Within ωB97M-V/C-PCM//B3LYP-D4, the aqueous cleavage of the Ge-Si bond of Ge(SiH3)(OH)2-SiH3 (a cluster model of SiGe) by OH⁻ (3 further explicit waters, etchant at 1 mol/L, associative path) (remark: this method missed its lab check; the change with temperature is unreliable; ωB97M-V's barriers for Ge and SiGe are far above those from measured etch rates) is found to have a log10 of the Eyring rate constant per bond (s⁻¹) at 80 °C and 1 M etchant of 1.3.
the aqueous cleavage of the Si-O bond of SiF3-OSiF3 (a cluster model of SiO2) by HF (3 further explicit waters, etchant at 1 mol/L, associative path) was studied in ωB97M-V/C-PCM//B3LYP-D4 (remark: this method missed its lab check; the change with temperature is unreliable), where its log10 of the Eyring rate constant per bond (s⁻¹) at 80 °C and 1 M etchant equals 7.1.
Within ωB97M-V/C-PCM//B3LYP-D4, the aqueous cleavage of the Ge-Si bond of GeH-Si at a corner of a ten-atom cage cut from silicon and capped with H, as on a (111) face, with Si elsewhere (a cluster model of SiGe) by water (adduct-free direct route in pure H₂O, 3 explicit waters in addition to the reactants) (remark: this method missed its lab check; the change with temperature is unreliable; ωB97M-V's barriers for Ge and SiGe are far above those from measured etch rates) is found to have a log10 k (Eyring, per bond, k in s⁻¹, 80 °C, pure water) of -18.4 and a log10 k (Eyring, per bond, k in s⁻¹, 160 °C, pure water) of -14.0.
the breaking of the germanium–germanium bond in Ge(SiH$_3$)$_2$(OH)-GeH$_3$ (a molecular model of SiGe) by the HF$_2$⁻ ion in water (3 extra explicit H2O, [etchant] = 1 M, direct route, no adduct) was studied in r2SCAN-D4/SMD//B3LYP-D4 (remark: this method missed its lab check; the change with temperature is unreliable; ωB97M-V's barriers for Ge and SiGe are far above those from measured etch rates), where its log10 of the Eyring rate constant per bond (s⁻¹) at 80 °C and 1 M etchant equals -7.3.
the aqueous cleavage of the Si-N bond of Si(OH)2F-NHSiH3 (a cluster model of silicon nitride) by H3PO4 (3 further explicit waters, etchant at 1 mol/L, associative path) was studied in r2SCAN-D4/SMD//B3LYP-D4 (remark: this method missed its lab check; the change with temperature is unreliable; ωB97M-V's Si-N barriers are far below those from measured etch rates), where its log10 of the Eyring rate constant per bond (s⁻¹) at 80 °C and 1 M etchant equals 7.2 and its log10 of the Eyring rate constant per bond (s⁻¹) at 160 °C and 1 M etchant equals 6.3.
the aqueous cleavage of the Si-N bond of Si(NHSiH3)3-NH2 (a cluster model of silicon nitride) by NH2OH (by its O) (1 M etchant, 3 more waters treated explicitly, associative channel) was studied in LC-ωPBE-D3(BJ)/SMD//B3LYP-D4 (remark: this method missed its lab check; the change with temperature is unreliable; ωB97M-V's Si-N barriers are far below those from measured etch rates), where its log10 of the Eyring rate constant per bond (s⁻¹) at 80 °C and 1 M etchant equals 1.0.
Within LC-ωPBE-D3(BJ)/SMD//B3LYP-D4, water attack facilitated by NH$_3$(aq) on the SiN_x model cluster Si(NHSiH$_3$)$_2$(OH)-NHSiH$_3$ with rupture of the Si–N bond (1 M etchant, 3 more waters treated explicitly, associative channel) (remark: this method missed its lab check; the change with temperature is unreliable; ωB97M-V's Si-N barriers are far below those from measured etch rates) is found to have a log10 of the Eyring rate constant per bond (s⁻¹) at 80 °C and 1 M etchant of 0.9.
the aqueous cleavage of the Ge-H bond of GeH(GeH3)2-H (a cluster model of germanium) by HF with HCl (1 M pre-complexed etchant, +3 explicit H2O, direct reaction, no adduct formed) was studied in ωB97M-V/C-PCM//B3LYP-D4 (remark: this method missed its lab check; the change with temperature is unreliable; ωB97M-V's barriers for Ge and SiGe are far above those from measured etch rates), where its lg(k/s⁻¹) per bond from Eyring theory at 80 °C and c(preassociated etchant) = 1 mol/L equals -7.9.
Within DLPNO-CCSD(T)/CBS//B3LYP-D4 plus ωB97M-V/SMD solvation, the aqueous cleavage of the Si-H bond of SiH2(SiH3)-H (a cluster model of silicon) by F⁻ (3 further explicit waters, etchant at 1 mol/L, associative path) (remark: this method missed its lab check; the change with temperature is unreliable) is found to have a log10 of the Eyring rate constant per bond (s⁻¹) at 80 °C and 1 M etchant of -6.7.
Within PBE0-D3(BJ)/SMD//B3LYP-D4, the aqueous cleavage of the Si-H bond of Si(SiH3)3-H (a cluster model of silicon) by HF2⁻ with NH4⁺ (3 further explicit waters, etchant at 1 mol/L, its parts already together, associative path) (remark: this method missed its lab check; the change with temperature is unreliable) is found to have a lg(k/s⁻¹) per bond from Eyring theory at 80 °C and c(preassociated etchant) = 1 mol/L of -1.4.
Within ωB97M-V/C-PCM//B3LYP-D4, the aqueous cleavage of the Si-N bond of Si(NH2)3-NH2 (a cluster model of silicon nitride) by water (helped by H2PO4⁻) (3 further explicit waters, etchant at 1 mol/L, associative path) (remark: this method missed its lab check; the change with temperature is unreliable; ωB97M-V's Si-N barriers are far below those from measured etch rates) is found to have a log10 of the Eyring rate constant per bond (s⁻¹) at 80 °C and 1 M etchant of 3.0 and a log10 of the Eyring rate constant per bond (s⁻¹) at 160 °C and 1 M etchant of 4.8.
Within r2SCAN-D4/SMD//B3LYP-D4, NH$_3$-mediated Si–Ge bond scission in the SiGe model cluster Si(GeH$_3$)(OH)$_2$-GeH$_3$ in water (1 M etchant, 3 more waters treated explicitly, associative channel) (remark: this method missed its lab check; the change with temperature is unreliable; ωB97M-V's barriers for Ge and SiGe are far above those from measured etch rates) is found to have a log10 of the Eyring rate constant per bond (s⁻¹) at 80 °C and 1 M etchant of 1.1.
the aqueous oxidation of the Si-Sn bond of SiH3-SnH3 (a cluster model of SiGeSn) by HO2⁻ (3 further explicit waters, etchant at 1 mol/L, multistep oxidation) was studied in r2SCAN-D4/SMD//B3LYP-D4 (remark: this method missed its lab check; the change with temperature is unreliable), where its log10 of the Eyring rate constant per bond (s⁻¹) at 80 °C and 1 M etchant equals 7.0.
Y-O bond breaking by acid hydrolysis (H$_3$O⁺, aqueous) in the Y(OH)$_2$(H$_2$O)-OY(OH)$_2$(H$_2$O) cluster model of Y$_2$O$_3$ (extra explicit H2O: 3, etchant: 1 mol/L, reaction type: hydrolysis) was studied in ωB97M-V/C-PCM//B3LYP-D4 (remark: this method missed its lab check; the change with temperature is unreliable; the metal has fewer neighbors than in many solids, so may react far more easily than its film; the metal may hold too few waters; ωB97M-V's barriers on metals are below measured ones; forms with a further bridge, which can be much lower, were left out), where its log10 of the Eyring rate constant per bond (s⁻¹) at 80 °C and 1 M etchant equals -1.0 and its log10 of the Eyring rate constant per bond (s⁻¹) at 160 °C and 1 M etchant equals 1.2.
Within DLPNO-CCSD(T)/CBS//B3LYP-D4 plus ωB97M-V/SMD solvation, the aqueous-phase reaction of HF with Si(SiH$_3$)$_2$F-SiH$_3$ (Si cluster model) that breaks the Si-Si bond (1 M etchant, 3 more waters treated explicitly, associative channel) (remark: this method missed its lab check; the change with temperature is unreliable; the vibrations don't confirm a saddle) is found to have a log10 of the Eyring rate constant per bond (s⁻¹) at 80 °C and 1 M etchant of -3.9.
Within LC-ωPBE-D3(BJ)/SMD//B3LYP-D4, Si-O bond breaking by H$_2$PO$_4$⁻(aq) in SiO$_2$ modeled as a Si(OSiH$_3$)$_3$-OH cluster (1 M etchant, 3 more waters treated explicitly, associative channel) (remark: this method missed its lab check; the change with temperature is unreliable) is found to have a log10 of the Eyring rate constant per bond (s⁻¹) at 80 °C and 1 M etchant of 4.2 and a log10 of the Eyring rate constant per bond (s⁻¹) at 160 °C and 1 M etchant of 3.8.
Within r2SCAN-D4/SMD//B3LYP-D4, the breaking of the Ga-O bond in [Ga(OH)$_3$-OSi(OH)$_3$]⁻ (a model cluster for gallium silicate) by H$_3$PO$_4$ in aqueous solution (3 additional explicit waters, etchant concentration 1 mol/L, via initial coordination of the entering group to the metal) (remark: this method missed its lab check; the change with temperature is unreliable; the metal has fewer neighbors than in many solids, so may react far more easily than its film; the metal may hold too few waters; ωB97M-V's barriers on metals are below measured ones; forms with a further bridge, which can be much lower, were left out) is found to have a log10 of the Eyring rate constant per bond (s⁻¹) at 80 °C and 1 M etchant of 8.2 and a log10 of the Eyring rate constant per bond (s⁻¹) at 160 °C and 1 M etchant of 9.0.
Within r2SCAN-D4/SMD//B3LYP-D4, the aqueous cleavage of the Ge-Ge bond of GeH2(GeH3)-GeH3 (a cluster model of germanium) by water (helped by F⁻) (3 extra explicit H2O, [etchant] = 1 M, direct route, no adduct) (remark: this method missed its lab check; the change with temperature is unreliable; ωB97M-V's barriers for Ge and SiGe are far above those from measured etch rates) is found to have a log10 of the Eyring rate constant per bond (s⁻¹) at 80 °C and 1 M etchant of -10.2.
Within PBE0-D3(BJ)/SMD//B3LYP-D4, HF-mediated Sn–O bond scission in the SnO$_2$ model cluster Sn(OH)$_3$-OSn(OH)$_3$ in water (4 additional explicit waters, etchant concentration 1 mol/L, via initial coordination of the entering group to the metal) (remark: this method missed its lab check; the change with temperature is unreliable; the metal has fewer neighbors than in many solids, so may react far more easily than its film; the metal may hold too few waters; ωB97M-V's barriers on metals are below measured ones; forms with a further bridge, which can be much lower, were left out) is found to have a log10 of the Eyring rate constant per bond (s⁻¹) at 80 °C and 1 M etchant of 4.6.
Within r2SCAN-D4/SMD//B3LYP-D4, the aqueous cleavage of the Ge-H bond of Ge(SiH3)2(OH)-H (a cluster model of SiGe) by HF2⁻ (3 further explicit waters, etchant at 1 mol/L, direct path with no adduct) (remark: this method missed its lab check; the change with temperature is unreliable; ωB97M-V's barriers for Ge and SiGe are far above those from measured etch rates) is found to have a log10 of the Eyring rate constant per bond (s⁻¹) at 80 °C and 1 M etchant of -2.5.
Si nitride Si-N scission by H$_2$SO$_4$ (Si(NH$_2$)$_3$-NHSiH$_3$ cluster, aqueous phase) (1 M pre-complexed etchant, +3 explicit H2O, associative route) was studied in ωB97M-V/C-PCM//B3LYP-D4 (remark: this method missed its lab check; the change with temperature is unreliable; probably overstates the barrier, as another protonated group would leave first; ωB97M-V's Si-N barriers are far below those from measured etch rates), where its lg(k/s⁻¹) per bond from Eyring theory at 80 °C and c(preassociated etchant) = 1 mol/L equals 3.7 and its lg(k/s⁻¹) per bond from Eyring theory at 160 °C and c(preassociated etchant) = 1 mol/L equals 5.2.
Ge-H oxidation of the Ge model cluster Ge(GeH$_3$)$_2$F-H by HO$_2$⁻(aq) (reactants plus 3 explicit H2O, etchant conc. 1 M, multistep oxidative route) was studied in ωB97M-V/C-PCM//B3LYP-D4 (remark: this method missed its lab check; the change with temperature is unreliable; probably too high, as this functional overestimates saddles with a long O-O bond; ωB97M-V's barriers for Ge and SiGe are far above those from measured etch rates), where its log10 of the Eyring rate constant per bond (s⁻¹) at 80 °C and 1 M etchant equals -5.4.
Within LC-ωPBE-D3(BJ)/SMD//B3LYP-D4, hydrolytic Si–N scission by liquid H2O in a Si(NH$_2$)$_2$F-NHSiH$_3$ cluster representing silicon nitride (model with 6 extra explicit waters, reacting associatively in pure water) (remark: this method missed its lab check; the change with temperature is unreliable; ωB97M-V's Si-N barriers are far below those from measured etch rates) is found to have a log10 k (Eyring, per bond, k in s⁻¹, 80 °C, pure water) of 3.4 and a log10 k (Eyring, per bond, k in s⁻¹, 160 °C, pure water) of 3.1.
Within r2SCAN-D4/SMD//B3LYP-D4, HF-mediated Ga–P bond scission in the GaP model cluster Ga(OH)$_2$(H$_2$O)-PH$_2$ in water (3 additional explicit waters, etchant concentration 1 mol/L, via initial coordination of the entering group to the metal) (remark: this method missed its lab check; the change with temperature is unreliable; the metal has fewer neighbors than in many solids, so may react far more easily than its film; the metal may hold too few waters; ωB97M-V's barriers on metals are below measured ones) is found to have a log10 of the Eyring rate constant per bond (s⁻¹) at 80 °C and 1 M etchant of 3.9.
Within r2SCAN-D4/SMD//B3LYP-D4, water attack facilitated by NH$_3$(aq) on the SiN_x model cluster Si(NH$_2$)$_2$(OH)-NHSiH$_3$ with rupture of the Si–N bond (1 M etchant, 3 more waters treated explicitly, associative channel) (remark: this method missed its lab check; the change with temperature is unreliable; ωB97M-V's Si-N barriers are far below those from measured etch rates) is found to have a log10 of the Eyring rate constant per bond (s⁻¹) at 80 °C and 1 M etchant of 4.4.
Within PBE0-D3(BJ)/SMD//B3LYP-D4, the aqueous cleavage of the Si-O bond of Si(OH)-O at a bridgehead of the cage Si(OSiH2O)3SiH (a cluster model of SiO2) by HF (1 M etchant, 3 more waters treated explicitly, associative channel) (remark: this method missed its lab check; the change with temperature is unreliable) is found to have a log10 of the Eyring rate constant per bond (s⁻¹) at 80 °C and 1 M etchant of 2.1.
Within PBE0-D3(BJ)/SMD//B3LYP-D4, the aqueous cleavage of the Si-O bond of Si(CH3)(OH)2-OSiH3 (a cluster model of a low-k organosilicate) by HO2⁻ (keeping its O-O bond) (1 M etchant, 3 more waters treated explicitly, associative channel) (remark: this method missed its lab check; the change with temperature is unreliable) is found to have a log10 of the Eyring rate constant per bond (s⁻¹) at 80 °C and 1 M etchant of 2.7.
the aqueous reaction in which H$_2$O$_2$ combined with HF oxidizes the silicon–silicon bond of Si(OH)$_3$-SiH$_3$ (a molecular model of silicon) (multi-step oxidation pathway, 3 extra explicit waters, 1 mol L⁻¹ pre-associated etchant) was studied in r2SCAN-D4/SMD//B3LYP-D4 (remark: this method missed its lab check; the change with temperature is unreliable), where its lg(k/s⁻¹) per bond from Eyring theory at 80 °C and c(preassociated etchant) = 1 mol/L equals 3.1.
Within PBE0-D3(BJ)/SMD//B3LYP-D4, Si nitride Si-N scission by H$_3$PO$_4$ (Si(NH$_2$)(OH)$_2$-NH$_2$ cluster, aqueous phase) (1 M etchant, 3 more waters treated explicitly, associative channel) (remark: this method missed its lab check; the change with temperature is unreliable; ωB97M-V's Si-N barriers are far below those from measured etch rates) is found to have a log10 of the Eyring rate constant per bond (s⁻¹) at 80 °C and 1 M etchant of 7.6 and a log10 of the Eyring rate constant per bond (s⁻¹) at 160 °C and 1 M etchant of 8.8.
Si–N bond cleavage in Si(NHSiH$_3$)$_3$-NH$_2$ (a silicon nitride cluster model) by HF$_2$⁻ with NH$_4$⁺ in aqueous solution (1 M pre-complexed etchant, +3 explicit H2O, associative route) was studied in ωB97M-V/C-PCM//B3LYP-D4 (remark: this method missed its lab check; the change with temperature is unreliable; ωB97M-V's Si-N barriers are far below those from measured etch rates), where its lg(k/s⁻¹) per bond from Eyring theory at 80 °C and c(preassociated etchant) = 1 mol/L equals 5.4.
water attack facilitated by H$_2$SO$_4$(aq) on the SiN_x model cluster Si(NHSiH$_3$)$_3$-NH$_2$ with rupture of the Si–N bond (1 M pre-complexed etchant, +3 explicit H2O, associative route) was studied in LC-ωPBE-D3(BJ)/SMD//B3LYP-D4 (remark: this method missed its lab check; the change with temperature is unreliable; ωB97M-V's Si-N barriers are far below those from measured etch rates), where its lg(k/s⁻¹) per bond from Eyring theory at 80 °C and c(preassociated etchant) = 1 mol/L equals 7.0 and its lg(k/s⁻¹) per bond from Eyring theory at 160 °C and c(preassociated etchant) = 1 mol/L equals 7.8.
Within ωB97M-V/C-PCM//B3LYP-D4, Si-Ge bond breaking by OH⁻(aq) in SiGe modeled as a SiH$_2$F-GeH$_3$ cluster (1 M etchant, 3 more waters treated explicitly, associative channel) (remark: this method missed its lab check; the change with temperature is unreliable; rough, as its top isn't a saddle; ωB97M-V's barriers for Ge and SiGe are far above those from measured etch rates) is found to have a log10 of the Eyring rate constant per bond (s⁻¹) at 80 °C and 1 M etchant of 5.0.